Task: estimate the PBEsol result for the (001) surface of KMnO4 (permanganate of potash) (Pnma, no. 62) (11.1 Å film).
Answer: E_vac − E_VBM 7.58 eV

Task: estimate the rVV10 result for a sheet of ordered Zr0.75Ti0.25S2 (R-3m, no. 166) (1 layer).
Answer: E_vac − E_VBM 6.45 eV